{"formula": "BiRbK2F6", "sg": "No. 146", "xc": "vdW-DF-cx", "G_VRH [GPa]": 10.17, "Young's modulus (Voigt–Reuss–Hill average) [GPa]": 27.62, "second-order elastic constant C11 [GPa]": 59.72, "second-order elastic constant C12 [GPa]": 36.91, "second-order elastic constant C13 [GPa]": 24.13, "second-order elastic constant C33 [GPa]": 30.90}